gaseous MoCl(CO)5, name: pentacarbonylchloromolybdenum
functional: ωB97X-D3(BJ)
widest angle at molybdenum between Mo–C and Mo–Cl bonds: 180 deg

gaseous MoCl(CO)4⁻, singlet, anion of: tetracarbonylchloromolybdenum
functional: ωB97X-D3(BJ)
widest angle at molybdenum between Mo–C and Mo–Cl bonds: 138 deg

gaseous MoCl2(CO)3⁺, doublet, cation of: tricarbonyldichloromolybdenum
functional: ωB97X-D3(BJ)
widest angle at molybdenum between Mo–C and Mo–Cl bonds: 113 deg
Cl-Mo-Cl bond angle: 134 deg